AgGa6 (space group P4/mmm) by DFT (r2SCAN) → shear modulus 15.0 GPa, Young's modulus 41.8 GPa, Poisson ratio 0.39, density 6.87 g/cm³, hydrostatic bulk modulus 64.8 GPa, universal anisotropy index 1.6
TiTaP (space group Pnma, no. 62) by DFT (r2SCAN) → mean Bader charge (Ti) 1.25 e, mean Bader charge (Ta) 0.51 e, mean Bader charge (P) -1.76 e
Mg2NbIr2 (space group Cmmm, no. 65) by DFT (r2SCAN) → volume 18 Å³ per atom
GdBN2 (space group R-3c) by DFT (r2SCAN) → distance to the next valence band of its spin 0.01 eV
C14H10BrN3O3 (space group P1, no. 1) by r2SCAN + SOC → valence spin splitting 0.00 meV, conduction spin splitting 0.00 meV
KAlH4 (space group I41/a, no. 88) by DFT (r2SCAN) → electron density of states mass 0.89 m_e, effective density of conduction states at 300 K 2.1e+19 per cm³, distance to the next conduction band 0.67 eV, hole mass 2.0 m_e, hole density of states mass 5.0 m_e, effective density of valence states at 300 K 2.8e+20 per cm³
MnCuAu14 (space group Amm2, no. 38) by DFT (r2SCAN) → formation energy 0.0 eV per atom
La6Bi5Se (space group C2/m) by r2SCAN+rVV10 → plasma frequency 2.50 eV, rms Fermi velocity 5.86 ×10⁵ m/s, resistivity times mean free path 46.9 ×10⁻¹⁶ Ω m², lowest plasma frequency 2.43 eV, highest plasma frequency 2.62 eV, resistivity times mean free path along best axis 42.1 ×10⁻¹⁶ Ω m²